Computed values

r²SCAN predicts that cubic Cu7In (Fm-3m) has a net moment of 0.00 μB/atom.